Simulation summary

When atomic H adsorbed on bare NiO(100) (coverage 0.73 per nm²) is calculated with r2SCAN+rVV10 (remark: no Hubbard U), the shortest bond from adsorbate H to surface Ni is 1.43 Å. We ran rev-vdW-DF2 on atomic hydrogen adsorbed on nickel (111) and found that its shortest bond from adsorbate H to surface Ni is 1.70 Å.